| formula | system | theory | remark | result |
|---|---|---|---|---|
| the aqueous oxidation of the Si-H bond of Si(SiH3)2(OH)-H (a cluster model of silicon) by H2O2 with HCl | 3 further explicit waters, etchant at 1 mol/L, its parts already together, multistep oxidation | PBE0-D3(BJ)/SMD//B3LYP-D4 | this method missed its lab check; the change with temperature is unreliable | per-bond log10 TST rate (rate in s⁻¹) for 1 M preassociated etchant at T = 80 °C -2.7 |
| Ge-Si bond breaking by HF₂⁻(aq) in SiGe modeled as a Ge(OH)F₂-SiH₃ cluster | explicit solvation by 3 further H2O, 1 mol dm⁻³ etchant, by an associative mechanism | r2SCAN-D4/SMD//B3LYP-D4 | this method missed its lab check; the change with temperature is unreliable; ωB97M-V's barriers for Ge and SiGe are far above those from measured etch rates | log10 of the per-bond transition state theory rate in s⁻¹ at 80 °C in 1 M etchant -6.4 |
| aqueous oxidation of the Si-Sb bond of Si(OH)3-SbH2 (a cluster model of antimony-doped silicon) by H2O2 | extra explicit H2O: 3, etchant: 1 mol/L, reaction type: multistep oxidation | PBE0-D3(BJ)/SMD//B3LYP-D4 | this method missed its lab check; the change with temperature is unreliable | log10 of the per-bond transition state theory rate in s⁻¹ at 80 °C in 1 M etchant -1.2 |
| the aqueous cleavage of the Si-As bond of SiH2(OH)-AsH2 (a cluster model of arsenic-doped silicon) by OH⁻ with N(CH3)4⁺ | 3 further explicit waters, etchant at 1 mol/L, its parts already together, associative path | r2SCAN-D4/SMD//B3LYP-D4 | this method missed its lab check; the change with temperature is unreliable | per-bond log10 TST rate (rate in s⁻¹) for 1 M preassociated etchant at T = 80 °C 4.3 |
| Zr-O bond breaking by HF₂⁻(aq) in ZrO₂ modeled as a Zr(OH)₃-OZr(OH)₃ cluster | 1 additional explicit water molecule(s), 1 M etchant, pathway starting with coordination of the new group to the metal | r2SCAN-D4/SMD//B3LYP-D4 | this method missed its lab check; the change with temperature is unreliable; the metal has fewer neighbors than in many solids, so may react far more easily than its film; the metal may hold too few waters; with so few waters the barrier may be far off; ωB97M-V's barriers on metals are below measured ones; forms with a further bridge, which can be much lower, were left out | log10 of the per-bond transition state theory rate in s⁻¹ at 80 °C in 1 M etchant 5.0 |
| the aqueous cleavage of the Si-Si bond of SiH2(SiH3)-SiH3 (a cluster model of silicon) by water | 2 further explicit waters, in pure water, direct path with no adduct | LC-ωPBE-D3(BJ)/SMD//B3LYP-D4 | this method missed its lab check; the change with temperature is unreliable | log10 of the pseudo-first-order Eyring rate constant per bond in s⁻¹ at 80 °C in pure water -12.7; log10 of the pseudo-first-order Eyring rate constant per bond in s⁻¹ at 160 °C in pure water -9.5 |
| the aqueous oxidation of the Si-Si bond of SiH2(OH)-SiF3 (a cluster model of silicon) by HO2⁻ | 3 further explicit waters, etchant at 1 mol/L, multistep oxidation | ωB97M-V/C-PCM//B3LYP-D4 | this method missed its lab check; the change with temperature is unreliable; counts from a minimum that may not be reached | log10 of the per-bond transition state theory rate in s⁻¹ at 80 °C in 1 M etchant 2.6 |